DFT results

1. Mn4NiTe2 in #140: r²SCAN weighted surface energy of the Wulff shape 0.31 J m⁻², area fraction of the dominant facet family in the Wulff shape 86 %, equilibrium morphology flatness 1, elongation ratio of the Wulff shape 3.15, formation energy ΔEf for a 5 nm crystallite -0.219 eV atom⁻¹
2. Cs2KIn4B4N4 in #187: r2SCAN+rVV10 weighted surface energy of the Wulff shape 0.25 J m⁻², area fraction of the dominant facet family in the Wulff shape 83 %, equilibrium morphology flatness 9, elongation ratio of the Wulff shape 1, equilibrium morphology sphericity 0.47
3. CsRh40Te8 in #123: r2SCAN+rVV10 weighted surface energy of the Wulff shape 0.43 J m⁻², area fraction of the dominant facet family in the Wulff shape 83 %, equilibrium morphology flatness 9.19, elongation ratio of the Wulff shape 1, equilibrium morphology sphericity 0.46
4. iron diselenide in #61: r2SCAN+rVV10 weighted surface energy of the Wulff shape 1.23 J m⁻², area fraction of the dominant facet family in the Wulff shape 20 %, equilibrium morphology flatness 1.03, elongation ratio of the Wulff shape 1.11, equilibrium morphology sphericity 0.93, formation energy ΔEf for a 5 nm crystallite -0.159 eV atom⁻¹